HSE06 predicts that RuCuAl [P4/nmm] (remark: without LO-TO splitting) has a highest phonon wavenumber at q = 0 (without LO–TO splitting) of 327 1/cm.
B1WC gives antiperovskite Ca₃SnO [Pm3̄m] (+1.5% biaxial strain in the (111) plane, other dimensions held) a calculated minimum direct band gap of 0.623 eV, an elastic strain energy of 4.194 meV/atom and a direction-averaged in-plane stress σip (positive for tension) of 2.270 GPa.
PET-OMAD-S (machine-learned potential) predicts that LuMgNO [P4/mmm] (+2% biaxial strain in the (110) plane) has an average volume per atom of 11.9 Å^3/atom.
PET-OMat-S+D3(BJ) (machine-learned potential) predicts that magnesium telluride [R3̄m] (+1% uniaxial strain along [11-20]) has an elastic strain energy of 0.281 meV/atom and a uniaxial tensile stress (negative in compression) of 0.268 GPa.
In experiments on MoGe2 (β, MoSi2 type, I4/mmm), the density is 8.91 g/cm³ (calculated from X-ray cell). r2SCAN gives molybdenum digermanide [P6₂22] a mass density of 8.881 g/cm^3, a mean nearest-neighbour (NN) spacing of 2.647 Å, a unit cell dimension a of 4.806 Å, a lattice constant c of 6.765 Å and an average distance d_avg from Ge to the 10 nearest atoms of 2.724 Å.
HSE06 gives Mg₃Pb₂HgS₆ [P3m1] (remark: without LO-TO splitting) a highest phonon wavenumber at q = 0 (without LO–TO splitting) of 360 1/cm.
Experimentally, unstrained Si3N4 (γ, spinel, Fd-3m) has a band gap of 5.05 eV (direct). TPSSh predicts that β-silicon nitride (+1.5% biaxial strain in the (0001) plane) has a calculated minimum direct band gap of 5.630 eV.
PBEsol gives CsScS₂O₈ [P3̄m1] an average volume per atom of 16.9 Å^3/atom.
r2SCAN gives WTiSiGe3 [Cm] a λe-ph of 0.287 and an electron mean free path at 300 K of 10.87 nm.
PET-OMat-S (machine-learned potential) gives Pb₂Fe₂OS₂F₂ [I4/mmm] (-3% biaxial strain in the (001) plane, other dimensions held) an elastic strain energy of 22.14 meV/atom and a direction-averaged in-plane stress σip (positive for tension) of -7.309 GPa.
r2SCAN gives BaRaPdO₃ [C2/c] an average volume per atom of 18.2 Å^3/atom.
SevenNet-0 (machine-learned potential) predicts that K₂Rb₂SeSO₆ [P3m1] has a modulus of rigidity (Hill average) of 6.45 GPa, a Young's modulus E in the Hill approximation of 17.64 GPa, an elastic constant C11 of 44.69 GPa, an elastic constant C12 of 18.65 GPa, an elastic constant C13 of 13.65 GPa and an elastic constant C33 of 26.23 GPa.
PBEsol gives Y₂ZrScP₂ [Immm] a lowest optical phonon frequency at Γ (imaginary shown as negative) of 122.2 1/cm.
LDA predicts that ullmannite-type IrSbSe has a mean high-frequency relative permittivity of 18.47, a directionally averaged long-wavelength refractive index of 4.298 and a birefringence (ne − no) of 0.000.
r2SCAN gives Sr₄Pt [P2/m] an average DOS within approximately ±0.2 eV of the Fermi level of 0.678 states/eV per atom, a modulus of rigidity (Hill average) of 7.83 GPa, a Young's modulus E in the Hill approximation of 20.14 GPa, a Poisson's ratio (Voigt–Reuss–Hill average) of 0.286, a polycrystalline P-wave velocity of 2.582 km/s and a S-wave velocity of the polycrystalline material of 1.414 km/s.
optPBE-vdW gives W₂P₃ [P6̄m2] (remark: without LO-TO splitting) a highest phonon wavenumber at q = 0 (without LO–TO splitting) of 522 1/cm.
r2SCAN predicts that Sr3Ti2SnO9 [P-3m1] (-3.6% uniaxial strain along [11-20]) has a static εr of 93.8.
r2SCAN gives SrFeIrSe₆ [P312] (remark: doubtful) an E_form of -0.55 eV/atom.
LDA predicts that ZnCdAs₄ [P2/m] has an average volume per atom of 19.4 Å^3/atom.
PBEsol gives Cd₄Zn₄S₅Se₃ [P3m1] an E_form of -0.65 eV/atom.
r2SCAN+D3(BJ)-ATM predicts that Cs2SeF2Br2Cl2 [Fmmm] has an average electron effective mass of 0.66 m_0.
r2SCAN predicts that Hg₆S₃Se₂Te [R3m] has an E_form of -0.21 eV/atom.
HSE06 predicts that ScCu2 [P6/mmm] (on the lattice of ScZn2) has a calculated energy gap of 0.00 eV.
PBEsol gives TaPt [P4/nmm] an average DOS within approximately ±0.2 eV of the Fermi level of 0.467 states/eV per atom, an average Fermi velocity of 5.553 10⁵ m/s, a modulus of rigidity (Hill average) of 89.18 GPa, a Young's modulus E in the Hill approximation of 239.7 GPa, an elastic constant C11 of 314.6 GPa and an elastic constant C12 of 263.6 GPa.
HSE06 gives Sr₂CdSn₃ [Cm] an E_form of -0.50 eV/atom.
OFR2 predicts that Nb2Si3C5 [P3m1] has an average volume per atom of 11.9 Å^3/atom.
PET-OMAD-S (machine-learned potential) predicts that Ba₂Y₂Ag₂S₂Te₃Se [Cm] has a modulus of rigidity (Hill average) of 27.18 GPa, a Young's modulus E in the Hill approximation of 68.14 GPa, a maximum zone-centre vibrational frequency of the computational cell of 248.7 1/cm, an enthalpy of mixing ΔH_mix from the Cmcm end members BaYAgSSe₂ and BaYAgSTe₂ of 3.268 meV/atom, a Poisson's ratio (Voigt–Reuss–Hill average) of 0.253 and a polycrystalline P-wave velocity of 3.686 km/s.
r2SCAN predicts that Ti₅Te [Cmmm] (at 4 GPa) has a lowest optical phonon frequency at Γ (imaginary shown as negative) of 141.7 1/cm.
HSE06 predicts that Ta₂Co [I4/mcm] (-2% biaxial strain in the (110) plane) (remark: without LO-TO splitting) has a highest phonon wavenumber at q = 0 (without LO–TO splitting) of 354 1/cm.
MACE-MPA-0 (machine-learned potential) gives LaRuNiP₂ [I4̄m2] a modulus of rigidity (Hill average) of 41.54 GPa, a Young's modulus E in the Hill approximation of 110.2 GPa, an elastic constant C11 of 211.0 GPa, an elastic constant C12 of 79.86 GPa, an elastic constant C13 of 81.97 GPa and an elastic constant C33 of 104.8 GPa.
r2SCAN gives SrMg₂Cu [R3m] a bulk resistivity × MFP, basal plane of 11.07 10⁻¹⁶ Ω m² and a product of resistivity and electron mean free path along the c direction of 19.36 10⁻¹⁶ Ω m².
r2SCAN-L predicts that Cr6O [P-31m] has an average volume per atom of 10.8 Å^3/atom.